DFT-PBEsol run on tetragonal CdHfScZn (No. 99) finished: lowest optical phonon at the zone centre (negative if imaginary) = 102.7 cm⁻¹, resistivity from phonons at 300 K (in the basal plane) = 49.86 μΩ cm, resistivity from phonons at 300 K (along c) = 45.05 μΩ cm, electron-phonon coupling constant λ = 0.346, electrons' mean free path at 300 K = 4.208 nm
rVV10 run on orthorhombic BiF3 (No. 63) finished: lowest optical phonon at the zone centre (negative if imaginary) = 44.45 cm⁻¹
MACE-MPA-0 (machine-learned potential) run on Cu2Sb-type AlGeMn, biaxially strained by +1% in the (110) plane finished: lowest optical phonon at the zone centre (negative if imaginary) = 119.0 cm⁻¹
DFT-PBEsol run on monoclinic Ir3NiRu2Sc6 (No. 12) finished: lowest optical phonon at the zone centre (negative if imaginary) = 100.5 cm⁻¹